Simulation summary

- Hf–N bond breaking by OH⁻(aq) in the HfF$_{3}$-NHHf(OH)$_{3}$ cluster model of an oxidized Hf nitride surface, hydrolysis reaction, 3 additional explicit waters, etchant concentration 1 mol/L: PBE0-D3(BJ)/SMD//B3LYP-D4 (remark: this method missed its lab check; the metal has fewer neighbors than in many solids, so may react far more easily than its film; the metal may hold too few waters; ωB97M-V's barriers on metals are below measured ones; forms with a further bridge, which can be much lower, were left out) free energy of activation ΔG$_{act}$ (25 °C, max. rise from reactants or any prior minimum) 79.9 kJ mol⁻¹, base-10 logarithm of the per-bond Eyring rate in s⁻¹ at 25 °C and an etchant concentration of 1 mol L⁻¹ -1.2